DFT-r2SCAN gives W substituting for Nb (next to 2 Cu and 12 Nb) in Nb3Cu2 (I4/mmm) (1 in 15) an electronic density of states near the Fermi level (within about 0.4 eV) of 0.555 states/eV per atom.

rev-vdW-DF2 predicts that Au substituting for Ni in BaCaNi2Si2 (P4mm) (1 in 8) has an electronic density of states near the Fermi level (within about 0.4 eV) of 0.689 states/eV per atom.

DFT-HSE06 predicts that a neutral Ge-on-Ti antisite (14-fold site) in Ti6IrGe2 (P-62m) (27-atom cell, from the pure elements) (remark: doubtful: it includes the strain energy of another functional's geometry) has an E<sub>form</sub> of 0.5 eV.

r2SCAN+rVV10 gives Ba2Ta5Nb3O12 (Fmmm) a calculated band gap of 0.0 eV.